DFT results

In₂RuY₆ (P6̄2m), neutral In-on-Ru antisite defect, supercell of 54 atoms
functional: hybrid DFT (HSE06)
DOS within ~0.4 eV of EF: 0.945 states/eV per atom

WNbTa₂S₈ (P6̄m2)
functional: rVV10
DOS within ~0.4 eV of EF: 0.515 states/eV per atom

Ta3Sn (Pm-3n), Cr substituting for Ta, 1 in 24
functional: MS-PBEl
DOS within ~0.4 eV of EF: 0.955 states/eV per atom

Ta5Ti3C8 (C2/m)
functional: DFT-PBEsol
DOS within ~0.4 eV of EF: 0.305 states/eV per atom

InSr₅Ge₂ (Fmmm)
functional: r2SCAN+D3(BJ)-ATM
DOS within ~0.4 eV of EF: 0.714 states/eV per atom

Ni₁₁PtFe₂Mn₂ (P2/m), substitutional Ru impurity at the Fe site, site fraction 1/4
functional: DFT (r2SCAN)
DOS within ~0.4 eV of EF: 0.543 states/eV per atom
spin polarisation near the Fermi level: -40.43 %
total spin moment per cell: 42.65 μB
maximum local spin moment: 3.707 μB

NiPd₃Co₂Fe₂ (P2/m)
functional: BEEF-vdW
DOS within ~0.4 eV of EF: 0.924 states/eV per atom
spin polarisation near the Fermi level: -69.91 %
maximum local spin moment: 2.890 μB

NbTi₄ZrN₆ (P2/m), neutral Nb-on-Ti antisite defect (site 1 of 2), supercell of 24 atoms
functional: DFT-PBEsol
DOS within ~0.4 eV of EF: 0.432 states/eV per atom

Hf₃YN₄ (P6₃/mmc), neutral Hf vacancy (site 1 of 2), supercell of 48 atoms
functional: vdW-DF2
DOS within ~0.4 eV of EF: 0.251 states/eV per atom

In₃Ni₂ (P3̄m1)
functional: BEEF-vdW
DOS within ~0.4 eV of EF: 0.346 states/eV per atom

Ga₆Co₅Fe (C2/m), substitutional Si impurity at the Ga site (next to 6 Co and 2 Fe), site fraction 1/12
functional: SCAN+rVV10
DOS within ~0.4 eV of EF: 0.456 states/eV per atom

Ir₇Nb (Fm3̄m), substitutional Ni impurity at the Ir site (next to 12 Ir), site fraction 1/28
functional: DFT-PBEsol
DOS within ~0.4 eV of EF: 0.759 states/eV per atom

Al₄GaAg₃Sr₂ (P4̄m2), neutral Ar interstitial, supercell of 30 atoms
functional: hybrid DFT (HSE06)
DOS within ~0.4 eV of EF: 0.342 states/eV per atom

CrLa₂CaO₆ (R3̄), substitutional Cl impurity at the O site, site fraction 1/18
functional: DFT (r2SCAN)
remark: doubtful: the cells may differ in a second way, such as a distortion that only some of them made, so their differences needn't come from the stated change
DOS within ~0.4 eV of EF: 0.173 states/eV per atom

Ta₃As (P1), neutral C interstitial, supercell of 32 atoms
functional: DFT-PBEsol
DOS within ~0.4 eV of EF: 0.570 states/eV per atom

AlRh₄Mn₂Si (P4/mmm)
functional: DFT (LDA)
DOS within ~0.4 eV of EF: 0.422 states/eV per atom
spin polarisation near the Fermi level: 39.85 %
maximum local spin moment: 3.410 μB
MAE per atom (> 0 for easy axis): 0.009 meV atom⁻¹
E_MCA/V (easy axis positive): 0.116 MJ/m³
orbital part of the moment on the most strongly magnetic element: 0.035 μB